First-principles data

Within DFT-HSE06, an Al interstitial in ZrO2 (Pca21) (using elemental reference phases for the atomic chemical potentials) (remark: a lower state may be missing; not checked against measurements) is found to have a midgap formation energy of -1.11 eV, an equilibrium charge state for a mid-gap Fermi level of 3 e, a formation energy at the VBM for charge state +3 of -9.40 eV, a formation energy at the VBM for charge state +1 of -0.24 eV, a formation energy at the VBM for charge state 0 of 4.48 eV and a formation energy at the VBM for charge state -1 of 9.26 eV.
One Xe atom in hydrogenated amorphous SiCN with 21 atomic percent hydrogen (simulated as Si46N32C26H28) was studied in transition-state theory on PBE0-D3(BJ) on r²SCAN+rVV10 geometries (remark: not checked against measurements; the glass is a bond-switching model; uncertain by an order of magnitude or more; a real film may be far more permeable; in some cells counted from a lower form of the glass, or the gas only turns or shifts at the saddle), where its base-10 logarithm of the dilute-gas permeability P in mol/(m s Pa) at 25 °C, median across 5 cells equals -85.8, its base-10 logarithm of the dilute-gas permeability P in mol/(m s Pa) at 200 °C, median across 5 cells equals -59.4 and its base-10 logarithm of the dilute-gas permeability P in mol/(m s Pa) at 400 °C, median across 5 cells equals -46.1.
the gas-phase ion-pair formation e⁻ + Hf(NEtMe) → Hf⁺ + NEtMe⁻ + e⁻ was studied in r²SCAN-D4//ωB97X-D3(BJ) (remark: not checked against measurements; an atom's spin-orbit lowering may be too small), where its reaction threshold energy from thermochemistry at 0 K equals 9.85 eV.
HCl adsorbed on Ru/Si-terminated CsCl-type RuSi(110) was studied in optB88-vdW//rev-vdW-DF2 (remark: the same calculation in rev-vdW-DF2 missed its lab check), where its binding energy to the surface (negative if bound) equals -0.25 eV.
Within harmonic transition-state theory on r²SCAN+rVV10//rev-vdW-DF2, the surface reaction CHOH_ads → CH_ads + OH_ads on Mo5Si3(110), Si termination (remark: the same calculation in rev-vdW-DF2 missed its lab check on barriers) is found to have a lg(k_fwd/s⁻¹) at 200 °C of 12.9, a lg(k_fwd/s⁻¹) at 300 °C of 12.9, a lg(k_fwd/s⁻¹) at 400 °C of 12.9 and a log10 kb (s⁻¹ per site, unit coverages) at 300 °C of -1.6.
A pair made of Si-site P and a H interstitial in α-quartz SiO2 (charge -1, spin 1/2, about C1 symmetry, nucleus: P with 1 H at 1.44 Å and 4 O at 1.67 to 1.77 Å, part of the defect and with the most spin) was studied in r²SCAN on HSE06 geometries (remark: this charge is never the stable one), where its Voronoi atomic spin population ρ equals 0.511 electrons.
Within r²SCAN+rVV10, the reaction Hf-O + NH3 → Hf-NH2 + H-O of one molecule with one Hf-O bond in HfSiO4 in non-crystalline form (at one 1.97 Å bond picked for a low transition state and for a low product, with the attacked Hf bonded to 6 O, and the leaving O to 2 Hf at an angle of 107° to the bond, with the molecule beside it, before it reacts) (remark: a learned potential made the glass; other bonds change too) is found to have a Hf(attacked)–O(leaving) distance of 1.96 angstrom, a distance of the molecule's nitrogen atom from the attacked hafnium atom of 3.59 angstrom, a separation of the migrating hydrogen from the molecule-derived nitrogen of 1.02 angstrom and a distance between the leaving O and the transferred H of 2.80 angstrom.
Within RPBE//rev-vdW-DF2, the C(CH2CH3)CH2CH2CH2CH ring adsorbed on Ir(211) (remark: the same calculation in rev-vdW-DF2 missed its lab check) is found to have a binding energy to the surface (negative if bound) of -0.79 eV and an E_form using CH4 gas and H2 gas as references of 6.01 eV.